## V_O in a-InGaZnO4 (cooling rate 270 K/ps), 168-atom sample no. 6, Fermi level at the conduction band minimum, against ½O2
HSE06 (relaxed in HSE06) results
remark: a learned potential made the glass; not checked against measurements
E_f + Em (lowest formation energy, long-range migration barrier), q = +2: 3.31 eV

## oxygen vacancy in amorphous In–Zn–O (In:Zn = 2:1), 168-atom sample no. 6, Fermi level at the conduction band minimum, against ½O2
DD-PBE0 results
remark: a learned potential made the glass; not checked against measurements
E_f + Em (lowest formation energy, long-range migration barrier), q = +2: 3.08 eV